First-principles data

| compound | symmetry | method | remark | cell volume per atom [A^3/atom] |
|---|---|---|---|---|
| RbHCl$_2$ | I4/mcm | PET-OMat-S+D3(BJ) (machine-learned potential) | - | 26.1 |
| lithium iron lead oxide LiFePb$_2$O$_6$ | R3 | HSE06 | doubtful | 12.0 |
| RbAu$_2$PTe$_4$ | I222 | r2SCAN | - | 35.7 |
| ordered Fe$_3$Sn$_{0.5}$Ge$_{0.5}$ | P4/mmm | PBEsol | - | 12.3 |